When Ba4Mg2In2Si3Ge [Fmm2, No. 42] is calculated with DFT (PBEsol), the crystallographic density Dx is 4.575 g/cc, the mean distance to the closest neighbouring atom is 2.942 Å, the unit cell dimension a is 9.142 Å, the unit-cell parameter b is 9.878 Å, the unit-cell parameter c is 15.83 Å and the average distance d_avg from Ge to the 3 nearest atoms is 2.688 Å.

We ran DFT (PBEsol) on Sr3Fe2O5 [Immm, No. 71] and found that its mean atomic volume is 13.4 A^3/atom.

We ran DFT (PBEsol) on neutral Va_Si (site 1 of 2) in GeSi2N4 [P21/m, No. 11] (periodic cell with 28 atoms) (remark: doubtful: the moment doesn't fit the electron count, so bands are partly filled on this k-mesh) and found that its M_tot per cell is 2.877 μB and its highest spin magnetic moment among all atomic sites is 0.670 μB.

When BeZnSTe [Cm] is calculated with DFT (PBEsol), the polycrystalline transverse sound velocity is 2.788 km s⁻¹ and the ΘD (elastic) is 338.5 K.

We ran DFT (PBEsol) on neutral Hg_Zn (site 2 of 3) in Hg2Zn3S5 [Cm, No. 8] (30-atom supercell, referenced to the pure elements) and found that its defect formation enthalpy ΔHf is 1.21 eV.

We ran PBE+D3(BJ) on a sheet of WMoS4 [C2/m] (1 layer) and found that its IP is 5.80 eV.

When the (110) surface of BeTe [F-43m] (9.9 Å film) is calculated with DFT (PBE), the EA is 3.72 eV.

When PbSn [Cm, No. 8] is calculated with vdW-DF-C09, the DOS within ~0.4 eV of EF is 0.213 states/eV per atom.

We ran MACE-MPA-0 (machine-learned potential) on ScAl2GaO6 [Cm, No. 8] and found that its mean atomic volume is 10.2 A^3/atom.

We ran PBEsol+D3(BJ) on MgSiAs2(11-20) [P3m1, No. 156] (slab thickness = 6.0 Å) and found that its work function is 5.12 eV.

When a sheet of HfSn2S6 [R-3, No. 148] (1L nanosheet) is calculated with r²SCAN+rVV10, the EA is 5.79 eV.

We ran DFT (PBE) on In4P2AsSb(0 1 0) [Cm, No. 8] (slab thickness = 8.7 Å) and found that its surface energy γ is 0.43 J/m^2.

When NiAs-type CrSb(10-10) (slab thickness = 10.3 Å) is calculated with DFT-LDA, the net spin moment is 1.44 μ_B/atom.

When the (010) surface of TiTaSi4 [P21/m] (5.4 Å film) is calculated with DFT-LDA, the calculated band gap is 0.00 eV.

We ran DFT (PBE) on rocksalt ZrC and found that its DOS within ~0.4 eV of EF is 0.164 states/eV per atom, its direction-averaged ωp is 3.136 eV and its (ρλ)_avg over directions is 31.85 10⁻¹⁶ Ω m².

We ran PBE+D3(BJ) on a sheet of SiP2 [Pbam, No. 55] (3-layer slab) and found that its mean distance to the closest neighbouring atom is 2.259 Å, its thickness between the outermost atoms is 19.55 Å and its average layer spacing d_avg is 6.930 Å.

When rocksalt GaN(0 0 1) [Fm-3m, No. 225] (slab thickness = 8.5 Å) is calculated with HSE06 hybrid DFT, the IP is 5.28 eV. Experimentally, GaN (P63mc) has an ionisation energy of 7.5 eV (p-type; sum of electron affinity and band gap).

We ran DFT (PBEsol) on Ti2N2O(0 1 0) [Cc, No. 9] (slab thickness = 10.2 Å) and found that its surface energy γ is 1.37 J/m^2.

We ran DFT-LDA on a sheet of Bi3SbTe6 [Cm, No. 8] (2-layer slab) and found that its EA is 4.72 eV.

We ran r²SCAN+SOC on Ga_Al (next to 8 Al, 1 Nb, 1 Ti and 2 W) in TiNbW2Al12 [Fmmm, No. 69] (1-in-24 replacement) (remark: doubtful: it includes the strain energy of another functional's geometry) and found that its ΔE_sub is 0.24 eV.

We ran HSE06@PBE on the (110) surface of zinc-blende AlAs [F-43m] (14.2 Å film) and found that its IP is 5.73 eV. When AlAs (F-43m) is measured, the ionisation energy is 6 eV.

We ran DFT (PBE) on ZrTiSi2 [Pmn21, No. 31] and found that its enthalpy of formation is -0.84 eV/atom.

We ran TPSS on S_Cl (site 1 of 3) in K6Cl5Br [C2/m, No. 12] (doped with 20% sulfur) and found that its M_tot per cell is 1 μB and its highest spin magnetic moment among all atomic sites is 0.810 μB.

We ran DFT (PBE) on In3GaAlSb5(11-20) [R3m, No. 160] (slab thickness = 4.5 Å) (remark: doubtful: it includes the strain energy of another functional's geometry) and found that its surface energy γ is 0.31 J/m^2.

We ran DFT-LDA on the (100) surface of ScYO3 [C2/m] (5.8 Å film) (remark: doubtful: it includes the strain energy of another functional's geometry) and found that its surface energy γ is 0.97 J/m^2.

We ran HSE03 on a sheet of WSSe [P3m1, No. 156] (1L nanosheet) (remark: doubtful) and found that its EA is 4.05 eV.

When bcc Mo is calculated with r2SCAN meta-GGA, the DOS within ~0.2 eV of EF is 0.563 states/eV per atom and the ⟨vF⟩ is 8.518 10⁵ m/s.

When a sheet of WMoS2Te2 [Cm, No. 8] (2-layer slab) is calculated with r²SCAN+D3(BJ), the calculated smallest valence-to-conduction band gap at the same k-point is 1.354 eV.

We ran PBE+D3(BJ) on Bi_Te (2-fold site) in Sb2STe2 [C2/m, No. 12] (doped with 25% bismuth) and found that its DOS within ~0.4 eV of EF is 0.205 states/eV per atom.

We ran PET-OMat-S (machine-learned potential) on rhombohedral LaAlO3(11-20) [R-3c, No. 167] (slab thickness = 10.7 Å) and found that its surface energy γ is 1.16 J/m^2.

When Pd2Au3Cu2Si3 [P2/m] is calculated with DFT (PBE) (remark: doubtful: it includes the strain energy of another functional's geometry), the enthalpy of formation is -0.10 eV/atom.

We ran DFT-LDA on MgAg(10-10) [R-3m, No. 166] (slab thickness = 3.4 Å) and found that its calculated band gap is 0.00 eV. Measurements on bulk MgAg (Pm-3m) find a band gap of 0 eV (metallic, no gap).